Task: estimate the r²SCAN result for substitutional antimony on an copper site in a-Cu50Zr50 (mean over sites) (remark: not checked against measurements; a learned potential made the glass; only 2 sites gave a value; sites were chosen for an easy hop of the host's atom).
Answer: impurity–vacancy binding energy with a neighboring V_Cu (positive values mean attraction) 0.42 eV